Calculated properties

[MACE-MPA-0 (machine-learned potential)] Ni4Pd2FeMn (Pmm2), neutral Ni monovacancy (V_Ni) (site 1 of 4), 32-atom supercell, elemental reference states: E_f = 1.49 eV
[r2SCAN] Hf2TaSe3Te3 (Cm): density of electronic states g(E) within roughly 0.4 eV on either side of the Fermi level = 0.371 states/eV per atom
[optB86b-vdW] tetradymite-type Bi2Se2Te, Al substituting for Bi, 1 in 14 (remark: doubtful: it includes the strain energy of another functional's geometry): substitutional energy = -0.53 eV
[BEEF-vdW] Cu4BaAs2 (R-3m), Si-on-As substitution (Si_As), 1-in-8 replacement (remark: doubtful: it includes the strain energy of another functional's geometry): substitutional energy = 0.53 eV
[r2SCAN] dizirconium silicide (Zr2Si) (I4/mcm), Sn-on-Zr substitution (Sn_Zr), 1-in-16 replacement: a-axis length = 6.643 Å, lattice constant c = 5.281 Å, mean dopant-site bond length (CN = 15) = 3.247 Å, atomic volume change ΔΩ/Ω_0 = 0.075 %
[OFR2] chalcopyrite CuBSe2, Fe-on-Cu substitution (Fe_Cu), 1-in-8 replacement: net spin magnetic moment per cell = 3 μ_B, largest atomic spin magnetic moment = 2.603 μ_B
[r2SCAN] RhRu3 (100) (Imm2), 8.1 Å thick: work function φ = 4.43 eV
[PBEsol] AuMoZr2 (110) (P4/mmm), 4.8 Å thick: surface formation energy = 1.80 J m⁻²
[r2SCAN+SOC] SnGeSe4, Sb substituting for Sn in a sheet, 25% Sb: work function φ = 5.51 eV
[rMS-RPBEl] Cu2Ge (P4/nmm): density of electronic states g(E) within roughly 0.2 eV on either side of the Fermi level = 0.338 states/eV per atom
[HSE06] vacancy-ordered double perovskite rubidium hexabromopalladate (110) (Fm-3m), 14.6 Å thick: theoretical electronic band gap = 1.70 eV
[PBEsol] Ni2PdFe6Mn3 (P4mm), Co-on-Ni substitution (Co_Ni) (next to 8 Fe and 4 Mn), 1-in-8 replacement (remark: doubtful): substitutional energy = 0.08 eV